Calculated properties

| compound | symmetry | case | theory | remark | surface energy [J/m²] |
|---|---|---|---|---|---|
| CaLaNiCu(110) surface | Amm2, #38 | film 5.7 angstroms in thickness | DFT-LDA | doubtful: it includes the strain energy of another functional's geometry | 0.78 |
| Mo2Ru4CuAl(11-20) surface | R-3m, #166 | film 6.4 angstroms in thickness | r2SCAN+D3(BJ)+SOC | doubtful: it includes the strain energy of another functional's geometry | 3.16 |
| Ba2MgAs2(100) surface | Cmc21, #36 | film 4.5 angstroms in thickness | SCAN+rVV10 | doubtful: it includes the strain energy of another functional's geometry | 0.68 |
| aluminum antimonide(010) surface | Cm, #8 | film 6.4 angstroms in thickness | HISS | doubtful: it includes the strain energy of another functional's geometry | 0.27 |
| Y3Ir(010) surface | Pnma, #62 | film 13.8 angstroms in thickness | PET-OMat-S (machine-learned potential) | - | 0.73 |
| SrPd4Bi2(001) surface | P42/mnm, #136 | film 10.9 angstroms in thickness | r2SCAN+SOC | doubtful: it includes the strain energy of another functional's geometry | 0.93 |
| Rh5Ni(110) surface | P4/mmm, #123 | film 7.5 angstroms in thickness | HSE06 hybrid DFT | doubtful: it includes the strain energy of another functional's geometry | 2.77 |
| LiNbFeSn | F-43m | (110) surface, 8.6 Å film | r2SCAN meta-GGA | - | 1.44 |
| PdAg4Sn(110) surface | C2/m, #12 | film 7.6 angstroms in thickness | r2SCAN+SOC | doubtful: it includes the strain energy of another functional's geometry | 0.92 |
| FePt4Ni3(100) surface | I4/mmm, #139 | film 7.6 angstroms in thickness | DFT (PBEsol) | - | 2.47 |
| LaTa2Fe3 | P4/mmm | (101) surface, 11.6 Å film | HSE06 hybrid DFT | doubtful: it includes the strain energy of another functional's geometry | 2.49 |
| RhPt5(100) surface | Cmmm, #65 | film 5.8 angstroms in thickness | DFT (PBEsol) | - | 2.33 |
| Ce2N2Se | P-3m1 | (10-11) surface, 15.1 Å film | DFT (PBEsol) | - | 1.30 |
| Hf2AlSi2 | Immm | (100) surface, 7.7 Å film | HISS | doubtful: it includes the strain energy of another functional's geometry | 1.93 |
| InAlTe2(11-20) surface | R3m, #160 | film 10.1 angstroms in thickness | r2SCAN+SOC | - | 0.21 |
| NbPd4(100) surface | I4/m, #87 | film 12.5 angstroms in thickness | vdW-DF3-opt2 | doubtful: it includes the strain energy of another functional's geometry | 2.30 |
| GdLa2O3(10-10) surface | P-3m1, #164 | film 9.2 angstroms in thickness | HSEsol | doubtful: it includes the strain energy of another functional's geometry | 1.16 |
| Zr6GeBi2(10-10) surface | P-62m, #189 | film 19.8 angstroms in thickness | r2SCAN+SOC | doubtful: it includes the strain energy of another functional's geometry | 1.30 |
| SrCu2As2(100) surface | P4/nmm, #129 | film 10.6 angstroms in thickness | r2SCAN meta-GGA | - | 0.78 |
| Sr2Pd | Pnma | (001) surface, 19.3 Å film | DFT-LDA | doubtful: it includes the strain energy of another functional's geometry | 0.79 |
| Zr4AlAs | P4/mcc | (101) surface, 8.4 Å film | HISS | doubtful: it includes the strain energy of another functional's geometry | 1.96 |
| ZnMoF6(11-20) surface | R-3, #148 | film 7.8 angstroms in thickness | HSE06 hybrid DFT | doubtful: it includes the strain energy of another functional's geometry | 0.64 |
| Mn5Co6Si(001) surface | Immm, #71 | film 5.9 angstroms in thickness | r2SCAN meta-GGA | doubtful | 2.67 |
| TaIrSi(001) surface | Pnma, #62 | film 14.5 angstroms in thickness | HSE12s | doubtful: it includes the strain energy of another functional's geometry | 3.40 |